Si dangling bond (three C back bonds) near the interface of SiO2 with the polar faces of 4H-SiC, 0.8 Å into the 4H-SiC from interface 1, the Si face, (0001), of 4H-SiC against SiO2, total charge 0, reaction: Si-H + H′2 → Si-H′ + HH′; HSE (remark: one path at one site in one model; an end point may not be fully relaxed; the products have a lower arrangement; this method missed its lab check); E_final − [E(isolated neutral passivated site) + E(H2, gas)] 0.19 eV